Computed values

Calculations on La2Ga3C in Imm2 with HSE06 yield an average volume per atom of 20.6 Å³/atom.
With HISS, we obtain for La₃HfSc₂Ga₆ in Cmmm an average volume per atom of 22.3 Å³/atom.